We ran r2SCAN meta-GGA on Pd3Si (space group #62) and found that its net moment is 0.00 μB per atom. We ran r2SCAN+rVV10 on Co2CrGe (space group Fm-3m) and found that its volume is 11.4 Å³ per atom. We ran r2SCAN+rVV10 on CoCuFeS4Zn (space group #7) and found that its net moment is 0.25 μB per atom. We ran r2SCAN+U on CuInMnO3 (space group #160) and found that its net moment is 0.00 μB per atom. When InO3V (space group #221) is calculated with r2SCAN meta-GGA, the shear modulus is 69 GPa and the Young's modulus is 185 GPa. When Mn5NbRu4 (space group #65) is calculated with r2SCAN meta-GGA, the energy of formation is -0.09 eV per atom. We ran r2SCAN meta-GGA on O2PtRa2 (space group #139) and found that its net moment is 0.00 μB per atom. When Ba2CuO2(BO3) (space group P21) is calculated with r2SCAN meta-GGA, the volume is 15.5 Å³ per atom. We ran r2SCAN+rVV10 on CCo (space group #164) and found that its density is 6.18 g/cm³, its energy above competing phases is 49 meV/atom, its cohesive energy is 6.30 eV/atom and its states at Fermi level is 0.35 per eV per atom. When Fe5Pt2 (space group R-3m) is calculated with r2SCAN meta-GGA, the shear modulus is 67 GPa and the Young's modulus is 181 GPa. We ran r2SCAN meta-GGA on OsPaY (space group #62) and found that its energy of formation is -0.34 eV per atom. When Cu4HfO4 (space group #123) is calculated with r2SCAN meta-GGA, the net moment is 0.00 μB per atom.